{"compound": "In₀.₆₂₅Al₀.₃₇₅As₀.₇₅Sb₀.₂₅/AlGaSb (43.75% Al) heterojunction on GaSb(001)", "method": "HSE06 + spin-orbit coupling", "CBO (second layer − the first layer) [eV]": 0.735, "VBO (first layer − the second layer) [eV]": -0.292, "computed band gap E_g of the first layer [eV]": 0.676, "computed band gap E_g of the second layer [eV]": 1.120}
{"compound": "a-ZrO₂/crystalline Tc₃Ta interface, with 7 O/nm² at the interface", "method": "r²SCAN with HSE06 band edges", "remark": "a learned potential made the glass; doubtful", "p-type Schottky barrier [eV]": 3.318}
{"compound": "TiAl(101) on W-ended W2B(001) (CuAl2 structure)", "method": "r²SCAN+rVV10", "equilibrium interface separation d_eq [Å]": 2.17}
{"compound": "In₀.₉₃₇₅Ga₀.₀₆₂₅As₀.₉₃₇₅Sb₀.₀₆₂₅/AlAsSb (75% Sb) heterojunction on GaSb(001)", "method": "HSE06 + spin-orbit coupling", "CBO (second layer − the first layer) [eV]": 1.233, "VBO (first layer − the second layer) [eV]": -0.025, "computed band gap E_g of the first layer [eV]": 0.173, "computed band gap E_g of the second layer [eV]": 1.380}
{"compound": "Pt₂B (0001) (P6₃/mmc) on top of ScPt₃ (111) (Pm3̄m)", "method": "r²SCAN+rVV10", "work of separation per unit area [J/m2]": 3.84, "shortest interatomic distance across the interface [Å]": 2.86, "Φ(film) − Φ(substrate) [eV]": 0.40}
{"compound": "P-62m Yb3Si5(10-10) on P41212 Ti5Si4(100)", "method": "r²SCAN+rVV10", "work of separation per unit area [J/m2]": 2.78, "shortest interatomic distance across the interface [Å]": 2.31, "Φ(film) − Φ(substrate) [eV]": 0.32}
{"compound": "Pnma Sb2S3(100) on C2/c V2Se9(110)", "method": "r²SCAN+rVV10 with HSE06 band edges", "VBO (film − the substrate) [eV]": -0.46, "CBO (film − the substrate) [eV]": -0.20}
{"compound": "Zn0.3125Cd0.6875S0.25Se0.5625Te0.1875/GaP0.125Sb0.875 on In0.9375Al0.0625As(110)", "method": "HSE06 + spin-orbit coupling", "VBO (first layer − the second layer) [eV]": -1.250, "computed band gap E_g of the first layer [eV]": 1.330, "computed band gap E_g of the second layer [eV]": 0.563}
{"compound": "ZrO₂ (100) (P4₂/nmc) on top of InSb (110) (F4̄3m)", "method": "r²SCAN+rVV10", "work of separation per unit area [J/m2]": 0.74, "shortest interatomic distance across the interface [Å]": 2.19, "interface dipole potential [eV]": -1.25}
{"compound": "amorphous Ba0.6Si0.4O1.4 on GaAs", "method": "dielectric-dependent PBE0", "remark": "a learned potential made the glass; this method failed its lab check", "computed insulator band gap [eV]": 6.277}
{"compound": "a-HfO₂/crystalline Hf₃MoC₄ interface, with 4.5 O/nm² at the interface", "method": "DFT (r2SCAN)", "remark": "a learned potential made the glass", "vacuum WF of the gate electrode with the dielectric removed [eV]": 5.015}
{"compound": "a-Mg₀.₉La₀.₁O₀.₆₄N₀.₂₇/Si interface", "method": "dielectric-dependent PBE0", "remark": "a learned potential made the glass; this method failed its lab check", "computed insulator band gap [eV]": 3.197}
{"compound": "GaAs (110) (F4̄3m)/ZnGeAs₂ (110) (I4̄2d) junction", "method": "r²SCAN+rVV10 with HSE06 band edges", "remark": "not checked against measurements", "VBO (film − the substrate) [eV]": -0.09, "CBO (film − the substrate) [eV]": 0.20}
{"compound": "Rh (001) coating on Al₂O₃ (011̄2) (corundum type)", "method": "r²SCAN+rVV10", "remark": "this method failed a lab check: a work of adhesion's change between two substrates", "interface separation energy [J/m2]": 1.81, "work of adhesion (capped at twice the metal surface energy) [J/m2]": 1.81, "angle of contact [degrees]": 114}
{"compound": "Fm-3m NbN(100) on I-42m Cu2CdGeTe4(001)", "method": "r²SCAN+rVV10", "shortest interatomic distance across the interface [Å]": 1.98, "interface dipole potential [eV]": -1.15}
{"compound": "Bi (0001) coating on HfO₂ (001) (tetragonal zirconia type)", "method": "r²SCAN+rVV10", "remark": "this method failed a lab check: a work of adhesion's change between two substrates", "interface separation energy [J/m2]": 0.38, "work of adhesion (capped at twice the metal surface energy) [J/m2]": 0.38}
{"compound": "PtGe (001) (Pnma) on top of FeS₂ (100) (Pa3̄)", "method": "r²SCAN+rVV10", "shortest interatomic distance across the interface [Å]": 2.29, "interface dipole potential [eV]": -0.10}
{"compound": "Ta₃S₂ (010) (Aem2) contact on BaH₂ (100) (Pnma)", "method": "r²SCAN+rVV10 with HSE06 band edges", "remark": "this method failed a lab check: a barrier's change between two metals on one substrate", "n-type Schottky barrier [eV]": 2.67, "p-type Schottky barrier [eV]": 1.22}
{"compound": "Pt(111) on BaO(110) (rock salt structure)", "method": "r²SCAN+rVV10", "remark": "this method failed a lab check: a work of adhesion's change between two substrates", "interface separation energy [J/m2]": 1.45, "work of adhesion (capped at twice the metal surface energy) [J/m2]": 1.45, "angle of contact [degrees]": 108}
{"compound": "Sn (100) coating on fluorite-structured PbF₂ (110)", "method": "r²SCAN+rVV10 with HSE06 band edges", "n-type Schottky barrier [eV]": 2.22}
{"compound": "CoPt (100) (P4/mmm) on top of AlP (110) (F4̄3m)", "method": "r²SCAN+rVV10", "shortest interatomic distance across the interface [Å]": 2.27, "interface dipole potential [eV]": -0.28}
{"compound": "Bi (0001) (R3̄m) on top of NdZn (111) (Pm3̄m)", "method": "r²SCAN+rVV10", "work of separation per unit area [J/m2]": 1.89, "shortest interatomic distance across the interface [Å]": 2.88, "Φ(film) − Φ(substrate) [eV]": 1.53}
{"compound": "a-ZrO₂/RhSr interface", "method": "DFT (r2SCAN)", "remark": "a learned potential made the glass; this method failed a lab check: effective work function on HfO₂", "metal gate effective work function [eV]": 3.556}
{"compound": "TaB/AlGaAs₂ (001) interface", "method": "r²SCAN with HSE06 band edges", "remark": "this method failed its lab check", "n-type Schottky barrier [eV]": 0.91, "p-type Schottky barrier [eV]": 0.82}
{"compound": "Au (100) (Fm3̄m) on top of CrN (100) (Fm3̄m)", "method": "r²SCAN+rVV10", "remark": "this method failed a lab check: work of separation", "work of separation per unit area [J/m2]": 1.74}
{"compound": "HfNi₂Ga/diamond (111) interface", "method": "DFT (r2SCAN)", "interface energy per unit area [J/m2]": 3.14}
{"compound": "Ti₂AlC (0001) (P6₃/mmc) on top of NbN (101̄1) (P6̄m2)", "method": "r²SCAN+rVV10", "work of separation per unit area [J/m2]": 3.86, "shortest interatomic distance across the interface [Å]": 2.42, "Φ(film) − Φ(substrate) [eV]": 1.12}
{"compound": "TaO₂ (100) (P4₂/mnm) contact on RbSmS₂ (101̄4) (R3̄m)", "method": "r²SCAN+rVV10 with HSE06 band edges", "remark": "this method failed a lab check: a barrier's change between two metals on one substrate; 4f levels left out", "n-type Schottky barrier [eV]": 0.22, "p-type Schottky barrier [eV]": 2.87}
{"compound": "Fe (110) coating on C40-structured TaSi₂ (101̄1)", "method": "r²SCAN+rVV10", "equilibrium interface separation d_eq [Å]": 0.92}
{"compound": "a-HfO₂/LaSn interface", "method": "r²SCAN with HSE06 band edges", "remark": "a learned potential made the glass; doubtful", "p-type Schottky barrier [eV]": 4.534}
{"compound": "ZnF₂ (100) (P4₂/mnm)/AlAs (110) (F4̄3m) junction", "method": "r²SCAN+rVV10 with HSE06 band edges", "VBO (film − the substrate) [eV]": -5.14, "CBO (film − the substrate) [eV]": -0.97}
{"compound": "P63/mmc Ta2GaC(0001) on P-1 HfZrO4(001) [baddeleyite (001)]", "method": "r²SCAN+rVV10", "remark": "this method failed a lab check: work of separation", "work of separation per unit area [J/m2]": 2.68}